Calculated properties

## Hf2TiSe4Te2 (Cm), sheet, 2 layers
r2SCAN+rVV10 results
remark: doubtful
workfunction: 5.1 eV

## Zr2Co2Sn (P4/mbm), (100) surface, 7.1 Å film
PBEsol results
workfunction: 3.6 eV

## CoPS (No. 31), (110) surface plane, film thickness 13.3 Å
PBEsol results
workfunction: 5.0 eV

## Ru₂Ta (No. 141), (001) surface plane, film thickness 12.0 Å
HSE06 results
remark: doubtful
workfunction: 5.0 eV